HoNi2Si2 (No. 139), (103) surface by DFT-r2SCAN (remark: on (103), nearest to Ni) => Ea(H2(g) dissociative adsorption, r2SCAN) 0.01 eV, kinetic barrier to dissociation of surface-bound H2 with the r2SCAN meta-GGA 0.37 eV, ETS(H2 dissociation, r²SCAN) 0.01 eV, EFS(H2 dissociation, adjacent fragments, r²SCAN) -0.15 eV
MgNbN2 (No. 141), (001) surface by DFT-r2SCAN => Ea(H2(g) dissociative adsorption, r2SCAN) 0.39 eV, kinetic barrier to dissociation of surface-bound H2 with the r2SCAN meta-GGA 0.50 eV, ETS(H2 dissociation, r²SCAN) 0.39 eV, r2SCAN energy change on adsorption of H2 without dissociation -0.10 eV, EFS(H2 dissociation, adjacent fragments, r²SCAN) -0.11 eV